Task: estimate the HSE06 + one-dimensional multiphonon theory result for Tc on Si's site in α-quartz SiO2 in P3221 (net spin 3 μB at charge 0 and 4 μB at charge -1) (remark: from an extrapolated curve; other routes probably dominate; depends on where the coupling is taken; such values missed their lab check badly, and real capture can be far faster).
Answer: electron capture cross section by direct multiphonon emission at 300 K for the defect in charge state 0 1.6e-20 cm², electron capture cross section by direct multiphonon emission at 150 K for the defect in charge state 0 7.9e-21 cm², electron capture cross section by direct multiphonon emission at 450 K for the defect in charge state 0 3.2e-20 cm², direct multiphonon rate coefficient for electron capture at T = 300 K into the defect with initial charge q = 0 2.6e-13 cm³/s and apparent activation energy for thermally activated electron capture, from σn(T) near 300 K, capture at charge 0 0.04 eV

Q: What does DD-r²SCAN + one-dimensional multiphonon theory with HSE06 coupling give for Au on Zr's site in monoclinic ZrO2 in P21/c (net spin 1 μB at charge -2 and 0 μB at charge -3, in a metastable form at charge -2) (remark: it has rearranged away from the named sites; one vibration describes it poorly; the host also self-traps holes; other routes probably dominate; depends on where the coupling is taken; such values missed their lab check badly, and real capture can be far faster)?
A: The σp (direct multiphonon, 300 K, q = -3) is 1.9e-20 cm².

Q: What does DD-r²SCAN + one-dimensional multiphonon theory with HSE06 coupling give for a Rh dopant on a Hf site (RhHf) in HZO in Pc (total magnetic moment 1 μB for q = -4 and 0 μB for q = -5, metastable configuration at q = -5) (remark: it has rearranged away from the named sites; one charge is never the lowest (negative U); the repulsion is overstated; such values missed their lab check badly, and real capture can be far faster)?
A: The electron capture cross section by direct multiphonon emission at 300 K for the defect in charge state -4 is 2.1e-22 cm².

Q: What does r²SCAN + one-dimensional multiphonon theory with HSE06 coupling give for an As dopant on a N site adjacent to a N vacancy defect (AsN–VN) in gallium nitride (net spin moment: 1 μB for charge +2, 0 μB for charge +1) (remark: one charge is never the lowest (negative U); one charge would lose its carrier to a band; from an extrapolated curve; other routes probably dominate; such values missed their lab check badly, and real capture can be far faster)?
A: The electron capture cross section by direct multiphonon emission at 300 K for the defect in charge state +2 is 2.9e-22 cm².

Task: estimate the HISS + one-dimensional multiphonon theory with HSE06 coupling result for a Ti dopant on a Si site adjacent to the H interstitial (Ti_Si–H_i) in beta-silicon nitride in P63/m (total magnetic moment 0 μB for q = +1 and 1 μB for q = 0, metastable configuration at q = 0) (remark: other routes probably dominate; depends on where the coupling is taken; such values missed their lab check badly, and real capture can be far faster).
Answer: σp (direct multiphonon, 300 K, q = 0) 1e-22 cm²

Task: estimate the DD-r²SCAN + one-dimensional multiphonon theory with HSE06 coupling result for a F dopant on a C site adjacent to a C vacancy defect (FC–VC) in 4H-silicon carbide in P63mc (on two quasi-cubic C lattice sites, total spin moment 0 μB in the +3 charge state and 1 μB in the +2 charge state, a metastable rather than ground state in the +3 charge state) (remark: from an extrapolated curve; other routes probably dominate; such values missed their lab check badly, and real capture can be far faster).
Answer: electron capture cross section by direct multiphonon emission at 300 K for the defect in charge state +3 2.2e-24 cm²

Q: What does HISS + one-dimensional multiphonon theory with HSE06 coupling give for a N dopant on an O site adjacent to the H interstitial (N_O–H_i) in zinc oxide (total magnetic moment 1 μB for q = +1 and 0 μB for q = 0, metastable configuration at q = 0) (remark: the carrier changes its orbital on the way; one vibration describes it poorly; from an extrapolated curve; near or past the s-wave limit, so it only shows fast capture; such values missed their lab check badly, and real capture can be far faster)?
A: The σp (direct multiphonon, 300 K, q = 0) is 1.6e-13 cm².

Task: estimate the DD-r²SCAN + one-dimensional multiphonon theory with HSE06 coupling result for the W interstitial (W_i) in monoclinic hafnium oxide (net spin moment: 0 μB for charge +2, 1 μB for charge +1) (remark: a lower electronic state was found; depends on where the coupling is taken; such values missed their lab check badly, and real capture can be far faster).
Answer: electron capture cross section by direct multiphonon emission at 300 K for the defect in charge state +2 2.6e-16 cm²

Q: What does DD-r²SCAN + one-dimensional multiphonon theory with HSE06 coupling give for Os on Cd's site in zinc-blende CdTe in F-43m (net spin 0 μB at charge +2 and 1 μB at charge +1) (remark: such values missed their lab check badly, and real capture can be far faster)?
A: The σp (direct multiphonon, 300 K, q = +1) is 7.9e-17 cm².

Task: estimate the HSE06 + one-dimensional multiphonon theory result for an As dopant on an Al site (AsAl) in aluminum nitride (net spin moment: 0 μB for charge 0, 1 μB for charge -1) (remark: one charge is never the lowest (negative U); the carrier changes its orbital on the way; from an extrapolated curve; depends on where the coupling is taken; such values missed their lab check badly, and real capture can be far faster).
Answer: electron capture cross section by direct multiphonon emission at 300 K for the defect in charge state 0 9.7e-16 cm², electron capture cross section by direct multiphonon emission at 150 K for the defect in charge state 0 7.5e-16 cm², electron capture cross section by direct multiphonon emission at 450 K for the defect in charge state 0 1.1e-15 cm², direct multiphonon rate coefficient for electron capture at T = 300 K into the defect with initial charge q = 0 2.1e-08 cm³/s and apparent activation energy for thermally activated electron capture, from σn(T) near 300 K, capture at charge 0 0.01 eV

Task: estimate the HISS + one-dimensional multiphonon theory with HSE06 coupling result for a N dopant on an O site adjacent to an In vacancy defect (NO–VIn) in bixbyite indium oxide (In site surrounded by 6 O atoms averaging 2.19 Å away, m_tot(q = +3) = 1 μB, m_tot(q = +2) = 0 μB) (remark: it has rearranged away from the named sites; one charge is never the lowest (negative U); the same atoms are lower as another defect; other routes probably dominate; such values missed their lab check badly, and real capture can be far faster).
Answer: electron capture cross section by direct multiphonon emission at 300 K for the defect in charge state +3 7.2e-19 cm²

Q: What does r²SCAN + one-dimensional multiphonon theory with HSE06 coupling give for a Co dopant on a Ti site (CoTi) in anatase titanium dioxide in I41/amd (total magnetic moment 3 μB for q = 0 and 4 μB for q = -1, metastable configuration at q = 0) (remark: the same atoms are lower as another defect; a lower electronic state was found; the carrier changes its orbital on the way; the host also self-traps holes; from an extrapolated curve; such values missed their lab check badly, and real capture can be far faster)?
A: The σp (direct multiphonon, 300 K, q = -1) is 1.4e-14 cm².

Q: What does HSE06 + one-dimensional multiphonon theory give for a Hf dopant on an Y site (HfY) in bixbyite yttrium oxide (Y site in a shell of 6 O, mean radius 2.28 Å, charge states 0 and -1 with net moments of 1 μB and 0 μB respectively, the -1 state being metastable) (remark: a lower electronic state was found; such values missed their lab check badly, and real capture can be far faster)?
A: The electron capture cross section by direct multiphonon emission at 300 K for the defect in charge state 0 is 1.8e-16 cm², the electron capture cross section by direct multiphonon emission at 150 K for the defect in charge state 0 is 7e-18 cm², the electron capture cross section by direct multiphonon emission at 450 K for the defect in charge state 0 is 8e-16 cm², the direct multiphonon rate coefficient for electron capture at T = 300 K into the defect with initial charge q = 0 is 3e-09 cm³/s and the apparent activation energy for thermally activated electron capture, from σn(T) near 300 K, capture at charge 0 is 0.11 eV.

Q: What does HSE06 + one-dimensional multiphonon theory give for a C dopant on a La site (CLa) in hexagonal lanthanum oxide (net spin moment: 2 μB for charge +3, 1 μB for charge +2) (remark: the same atoms are lower as another defect; the host also self-traps holes; such values missed their lab check badly, and real capture can be far faster)?
A: The σp (direct multiphonon, 300 K, q = +2) is 1.1e-19 cm², the σp (direct multiphonon, 150 K, q = +2) is 3.1e-21 cm², the σp (direct multiphonon, 450 K, q = +2) is 5.9e-19 cm², the hole capture coefficient Cp at 300 K by direct multiphonon capture, initial charge state +2 is 8.8e-13 cm³/s and the activation energy of the hole capture cross section near 300 K for charge state +2 is 0.12 eV.

Q: What does DD-r²SCAN + one-dimensional multiphonon theory with HSE06 coupling give for the H interstitial adjacent to the O interstitial (H_i–O_i) in zinc blende SiGe in F-43m (alloy with ordered site occupancy, spin-only moment 1 μ_B at charge state 0, 0 μ_B at charge state -1) (remark: one charge is never the lowest (negative U); such values missed their lab check badly, and real capture can be far faster)?
A: The electron capture cross section by direct multiphonon emission at 300 K for the defect in charge state 0 is 7.8e-15 cm².

Task: estimate the r²SCAN + one-dimensional multiphonon theory with HSE06 coupling result for Se on O's site in β-Ga2O3 in C2/m (on the O site with 3 Ga neighbours at a mean 1.91 Å, net spin 0 μB at charge +2 and 1 μB at charge +1) (remark: a lower electronic state was found; one charge is never the lowest (negative U); one vibration describes it poorly; from an extrapolated curve; other routes probably dominate; such values missed their lab check badly, and real capture can be far faster).
Answer: electron capture cross section by direct multiphonon emission at 300 K for the defect in charge state +2 7.3e-15 cm²

Task: estimate the DD-r²SCAN + one-dimensional multiphonon theory with HSE06 coupling result for a substitutional Ge atom adjacent to a substitutional Zn atom (GeSi–ZnSi) in silicon (net spin moment: 1 μB for charge -1, 0 μB for charge -2) (remark: the carrier changes its orbital on the way; such values missed their lab check badly, and real capture can be far faster).
Answer: electron capture cross section by direct multiphonon emission at 300 K for the defect in charge state -1 6.6e-19 cm²

Task: estimate the HISS + one-dimensional multiphonon theory with HSE06 coupling result for an O vacancy defect (VO) in theta-alumina (O site in a shell of 3 Al, mean radius 1.83 Å, charge states +1 and 0 with net moments of 1 μB and 0 μB respectively, the 0 state being metastable) (remark: one charge is never the lowest (negative U); other routes probably dominate; such values missed their lab check badly, and real capture can be far faster).
Answer: electron capture cross section by direct multiphonon emission at 300 K for the defect in charge state +1 9e-19 cm²

Q: What does r²SCAN + one-dimensional multiphonon theory with HSE06 coupling give for an O dopant on an As site adjacent to an As vacancy defect (OAs–VAs) in gallium arsenide (net spin moment: 0 μB for charge 0, 1 μB for charge -1) (remark: one charge is never the lowest (negative U); the same atoms are lower as another defect; from an extrapolated curve; other routes probably dominate; such values missed their lab check badly, and real capture can be far faster)?
A: The σp (direct multiphonon, 300 K, q = -1) is 1.5e-19 cm².

Q: What does HISS + one-dimensional multiphonon theory with HSE06 coupling give for a Zr vacancy defect (VZr) in zircon-type ZrSiO4 (net spin moment: 0 μB for charge -2, 1 μB for charge -3) (remark: a lower electronic state was found; one charge is never the lowest (negative U); the carrier changes its orbital on the way; one vibration describes it poorly; such values missed their lab check badly, and real capture can be far faster)?
A: The σp (direct multiphonon, 300 K, q = -3) is 4.5e-18 cm².

Task: estimate the HSE06 + one-dimensional multiphonon theory result for a Ga antisite on the Zn site adjacent to a Zn antisite on the Ga site (GaZn–ZnGa) in IGZO in P2/m (ordered cations, spin moment of 1 μB in the +1 charge state and 0 μB in the 0 charge state, with the 0 state in a metastable geometry) (remark: from an extrapolated curve; such values missed their lab check badly, and real capture can be far faster).
Answer: σp (direct multiphonon, 300 K, q = 0) 5.4e-16 cm², σp (direct multiphonon, 150 K, q = 0) 4.4e-16 cm², σp (direct multiphonon, 450 K, q = 0) 6.2e-16 cm², hole capture coefficient Cp at 300 K by direct multiphonon capture, initial charge state 0 4.4e-09 cm³/s and activation energy of the hole capture cross section near 300 K for charge state 0 0.01 eV

Task: estimate the HSE06 + one-dimensional multiphonon theory result for a La vacancy defect (VLa) in rhombohedral perovskite lanthanum aluminate (net spin moment: 4 μB for charge +1, 3 μB for charge 0) (remark: the spin is unsure; a real capture probably passes through an excited state; from an extrapolated curve; such values missed their lab check badly, and real capture can be far faster).
Answer: σp (direct multiphonon, 300 K, q = 0) 1e-16 cm², σp (direct multiphonon, 150 K, q = 0) 2.6e-17 cm², σp (direct multiphonon, 450 K, q = 0) 2.1e-16 cm², hole capture coefficient Cp at 300 K by direct multiphonon capture, initial charge state 0 7.4e-10 cm³/s and activation energy of the hole capture cross section near 300 K for charge state 0 0.05 eV

Q: What does DD-r²SCAN + one-dimensional multiphonon theory with HSE06 coupling give for a F dopant on an O site (FO) in sinoite (disilicon dinitride oxide) (total magnetic moment 1 μB for q = 0 and 0 μB for q = -1, metastable configuration at q = -1) (remark: one charge is never the lowest (negative U); such values missed their lab check badly, and real capture can be far faster)?
A: The electron capture cross section by direct multiphonon emission at 300 K for the defect in charge state 0 is 1.3e-15 cm².

Q: What does HSE06 + one-dimensional multiphonon theory give for an Os dopant on a Ge site (OsGe) in rutile germanium dioxide in P42/mnm (net spin moment: 2 μB for charge 0, 1 μB for charge -1) (remark: other routes probably dominate; such values missed their lab check badly, and real capture can be far faster)?
A: The electron capture cross section by direct multiphonon emission at 300 K for the defect in charge state 0 is 2e-24 cm², the electron capture cross section by direct multiphonon emission at 150 K for the defect in charge state 0 is 1.3e-24 cm², the electron capture cross section by direct multiphonon emission at 450 K for the defect in charge state 0 is 4e-24 cm², the direct multiphonon rate coefficient for electron capture at T = 300 K into the defect with initial charge q = 0 is 4.5e-17 cm³/s and the apparent activation energy for thermally activated electron capture, from σn(T) near 300 K, capture at charge 0 is 0.04 eV.